According to PBE, Pt3Se4Te2 (space group P3m1) has a theoretical VBM–CBM gap of 0.00 eV.
According to PBE, CoFe₂O₄ (space group #227) (remark: doubtful) has a magnetic moment per atom of 0.71 μ_B/atom. In experiments on it, the saturation moment per atom is 0.529 μB (inverse spinel, extrapolated to 0 K).
According to PBE, ZrTiO₄(100) (space group #119) (5.8 Å thick) has an ionization potential of 6.65 eV.
At the PET-OMat-S (machine-learned potential) level, BaNi₂As₂(001) (space group #12) (11.7 Å thick) shows a specific surface energy of 0.50 J m-2.
According to rev-vdW-DF2, a freestanding sheet of PbSe (space group #63) (1-layer slab) has an E_vac − E_CBM of 3.31 eV. Experiment gives PbSe (Fm-3m) an electron affinity of 4.2 eV.
At the r2SCAN+D3(BJ) level, the point defect Se_S⁰ in TaWSSe₃ (space group #156) (24-site supercell) shows a N(E) within ~0.4 eV of EF of 0.336 states/eV per atom.
According to PBEsol, the (001) surface of Ru (space group Fm-3m) (9.4 Å film) has an average distance from each atom to its closest neighbor of 2.609 Å, a slab thickness between the outermost nuclei of 7.379 Å and a minimum interatomic distance of 2.595 Å.
According to PBEsol, the (110) surface of InN (space group F-43m) (8.8 Å film) has an ionization potential of 5.24 eV.
According to PW91, LiAuS (space group #70) has a theoretical widest band gap in the vicinity of the Fermi level of 1.576 eV and a theoretical HOMO-LUMO gap of 1.576 eV.
According to PBE, SiGe(100) (space group #51) (9.9 Å slab, dangling bonds saturated with H) has a theoretical VBM–CBM gap of 1.12 eV. As measured, Si0.5Ge0.5 (alloy, amorphous) has an optical gap of 1.43 eV (film, hydrogenated a-Si,Ge:H, about 50 at.% Ge, magnetron sputtered, Tauc plot).
According to r2SCAN, AgAuCuSn(112̄0) (space group #156) (4.2 Å thick) (remark: doubtful: the k-mesh, or the interpolation on it, may be too coarse) has a N(E) within ~0.2 eV of EF of 0.336 states/eV per atom.
According to LDA, Sn₃PbSe₂Te₂ (space group #139) (remark: doubtful) has a Hill-averaged shear modulus GH of 30.26 GPa, a Hill-averaged Young's modulus of 76.12 GPa, a Hill-averaged Poisson ratio of 0.258, a longitudinal wave velocity of the polycrystalline aggregate of 3.602 km s⁻¹, a transverse wave speed cT in a polycrystalline solid of 2.057 km s⁻¹ and an elastic-constant Debye temperature TD of 223.2 K.
According to PBE, CdMgTe₂(112̄0) (space group #156) (9.3 Å thick) has an E_vac − E_CBM of 3.66 eV.
At the PBEsol level, YScAlN₃(112̄0) (space group #156) (6.4 Å thick) shows a specific surface energy of 2.05 J m-2.
At the PBEsol level, BaTaO3 (space group Pm-3m) shows a N(E) within ~0.4 eV of EF of 0.225 states/eV per atom and a highest Γ-point phonon frequency of the simulation cell of 731.9 cm^-1.
According to PBEsol, MgCdZn₂O₄ (space group #38) (remark: doubtful) has a relative permittivity εr (electronic contribution, averaged over directions) of 5.096 and a n∞ (orientational average) of 2.257.
At the LDA level, CaZrAl₂Pb₂(100) (space group #107) (4.3 Å thick) shows an average distance from each atom to its closest neighbor of 2.884 Å, a slab thickness between the outermost nuclei of 3.719 Å and a minimum interatomic distance of 2.784 Å.
According to r2SCAN, the point defect Pd_Cu in Be₈Cu₂MgCd (space group #115) (1-in-8 replacement) (remark: doubtful) has a N(E) within ~0.4 eV of EF of 0.143 states/eV per atom.
According to SevenNet-l3i5 (machine-learned potential), MnCoB₂ (space group #31) has an atomic volume of 8.0 Å3/atom.
At the MACE-MPA-0 (machine-learned potential) level, Fe2Co3ZnO8 (space group Imm2) shows an atomic volume of 10.7 Å3/atom.
According to PBE, the point defect Te_Zn⁰ in ZnTe (space group #119) ((001) biaxial strain ε = -1.2%, 32-atom cell, Zn-rich limit) has a ΔEf of 3.58 eV.
According to PBE, HgZnSeTe (space group R3m) has a compression modulus of 42 GPa.
At the PBE+D3(BJ) level, a freestanding sheet of NbWS₄ (space group #8) (3 monolayers) shows a N(E) within ~0.2 eV of EF of 0.474 states/eV per atom.
At the LDA level, Mn(001) (space group #225) (3.5 Å thick) (remark: doubtful) shows a N(E) within ~0.2 eV of EF of 1.794 states/eV per atom.